First-principles data

gas-phase reaction NbHF4 → NbF4 + H
functional: PBE0-D3(BJ)
d_reactant(Nb-H), leaving ligand: 1.730 Å
sum of Wiberg-Mayer bond orders to the leaving ligand: 0.87
relaxed force constant of the bond that breaks: 212 N/m
total Bader charge of the departing ligand in the reactant complex: -0.32 e
unrelaxed electronic dissociation energy: 268 kJ/mol